DFT results

[LDA] PbZnSe2 in P3m1, #156: harmonic mean of the directional hole effective masses = 0.371 mₑ, elastic stiffness coefficient c11 = 70.44 GPa, elastic stiffness coefficient c12 = 31.18 GPa, elastic stiffness coefficient c13 = 23.72 GPa, elastic stiffness coefficient c33 = 58.53 GPa
[PBEsol] AgCl in I41/amd (remark: doubtful): average nearest-neighbour interatomic distance = 2.347 Å, cell length c = 9.561 Å, average Ag-site bond length (2 nearest neighbors) = 2.347 Å